DFT results

film of ScRh3(110) on SnSb2Te4(0001) / r²SCAN+rVV10 (remark: this method failed a lab check: work of separation) / work of separation: 2.54 J/m²
film of GdTaO4(001) on NaHF2(11-20) / r²SCAN+rVV10 / work of separation: 0.79 J/m² / shortest distance across: 2.32 Å / interface dipole: 1.02 eV
film of Pt3Te4(0001) on MgB7(001) / r²SCAN+rVV10 (remark: this method failed a lab check: work of separation) / work of separation: 1.27 J/m²
Ia-3 Sc2O3(100) on Immm Rb2PtS2(001) / r²SCAN+rVV10 / work of separation: 1.31 J/m² / shortest distance across: 2.60 Å / interface dipole: 4.46 eV
Fm-3m Fe3Si(111) on P6/mmm YSi2(11-20) / r²SCAN+rVV10 / work of separation: 3.75 J/m² / shortest distance across: 2.31 Å / contact potential: 0.05 eV
ScAgP2Se6 in bilayer form / r²SCAN+rVV10 (remark: this method failed a lab check: work of separation) / work of separation: 0.256 J/m²
C2/c Y2MoO6(010) on Pnma Sr2Si(001) / r²SCAN+rVV10 / work of separation: 1.25 J/m² / shortest distance across: 2.40 Å / interface dipole: 2.18 eV
film of ZrSe3(001) on CdP2(100) / r²SCAN+rVV10 / work of separation: 0.33 J/m² / shortest distance across: 2.82 Å / interface dipole: 0.16 eV
film of TaB2(0001) on LaRh2(111) / r²SCAN+rVV10 / work of separation: 4.14 J/m² / shortest distance across: 2.24 Å / contact potential: 3.25 eV
film of hexagonal NbN(10-10) on UO3(100) / r²SCAN+rVV10 (remark: this method failed a lab check: work of separation) / work of separation: 0.59 J/m²
film of AgAlO2(10-10) on BaHfN2(001) / r²SCAN+rVV10 / work of separation: 0.63 J/m² / shortest distance across: 2.15 Å / interface dipole: 1.22 eV
P63/mmc Hf(0001) on I41/amd BaCu2O2(100) / r²SCAN+rVV10 (remark: this method failed a lab check: work of separation) / work of separation: 2.78 J/m²
film of Ni(111) on GeSb2Te4(0001) / r²SCAN+rVV10 (remark: this method failed a lab check: work of separation) / work of separation: 1.53 J/m²
GaPO4(01−12) covered by Al3Sc(111) / r²SCAN+rVV10 (remark: this method failed its lab check) / work of separation: 1.14 J/m² / work of adhesion (at most twice the metal's surface energy): 1.14 J/m² / contact angle: 104 degrees
Au(001) on La-ended La2SiO5(010) (X1 oxyorthosilicate structure) / r²SCAN+rVV10 (remark: this method failed a lab check: a work of adhesion's change between two substrates) / work of separation: 0.79 J/m² / work of adhesion (at most twice the metal's surface energy): 0.79 J/m² / contact angle: 115 degrees
P63/mmc Ho(0001) on P63/mmc WS2(0001) / r²SCAN+rVV10 (remark: this method failed a lab check: work of separation) / work of separation: 1.50 J/m²
Cd(0001) on LiCl(001) (rock salt structure) / r²SCAN+rVV10 (remark: this method failed a lab check: a work of adhesion's change between two substrates) / work of separation: 0.28 J/m² / work of adhesion (at most twice the metal's surface energy): 0.28 J/m² / contact angle: 112 degrees
film of InGaAs2(100) [zincblende (110)] on CdGeAs2(110) / r²SCAN+rVV10 / work of separation: 1.44 J/m² / shortest distance across: 2.42 Å / interface dipole: 0.12 eV
film of TaO2(100) on Cu3Sn(100) / r²SCAN+rVV10 / work of separation: 0.91 J/m² / shortest distance across: 2.11 Å / contact potential: 0.15 eV
film of Ti3Al(0001) on Pd(111) / r²SCAN+rVV10 / work of separation: 5.47 J/m² / shortest distance across: 2.32 Å / contact potential: -0.98 eV
film of fcc Co(110) on CaAg(001) / r²SCAN+rVV10 / work of separation: 2.36 J/m² / shortest distance across: 2.54 Å / contact potential: 1.48 eV
film of NbTe4(100) on hexagonal CdSe(10-10) / r²SCAN+rVV10 (remark: this method failed a lab check: work of separation) / work of separation: 0.34 J/m²
C2/c SnNb2O6(100) on R-3c Ga2O3(01-12) / r²SCAN+rVV10 / work of separation: 0.84 J/m² / shortest distance across: 2.21 Å / interface dipole: -0.17 eV
F-43m CuI(110) on F-43m CdSe(110), fit 2 / r²SCAN+rVV10 / work of separation: 0.22 J/m² / shortest distance across: 2.40 Å / interface dipole: -0.09 eV